Calculated properties

m-ZrO2 (-111) slab in vacuum (P21/c, 6 cation layers), bare, doped with 2 Y for Zr and 1 O vacancy per 44 Å² cell, dopants in the second cation layer | r2SCAN+rVV10 (remark: not checked against measurements) | mean effective coordination number (ECoN) of Y 7.4 | mean yttrium bond length ⟨d⟩ 2.314 Å | average Bader charge of Y 2.25 e | distance between the two closest Y atoms 3.61 Å | shortest Y–V_O distance 4.10 Å | average change in host bond vectors far from the dopant sites 0.11 Å
freestanding (0001)-oriented α-Al2O3 (corundum structure, R-3c) film 7 cation layers thick, indexed on a 4.8 × 4.8 × 13.0 Å cell, 2×2 cell, bare, doped with 1 Y for Al per 78 Å² cell, dopants in the outermost cation layer | r2SCAN+rVV10 (remark: not checked against measurements) | mean effective coordination number (ECoN) of Y 3.0 | mean yttrium bond length ⟨d⟩ 2.021 Å | average Bader charge of Y 2.14 e | average change in host bond vectors far from the dopant sites 0.00 Å
unsupported (101) nanosheet comprising 6 cationic layers of t-HfO2 (P42/nmc), indexed on a 3.6 × 3.6 × 5.2 Å cell, bare, doped with 1 Y for Hf and 1 interstitial H per 45 Å² cell, dopants in the middle layers | r2SCAN+rVV10 (remark: not checked against measurements; the doped film is only metastable) | mean effective coordination number (ECoN) of Y 7.7 | mean yttrium bond length ⟨d⟩ 2.318 Å | average Bader charge of Y 2.26 e | smallest Y-to-H distance r_min 2.64 Å | average change in host bond vectors far from the dopant sites 0.09 Å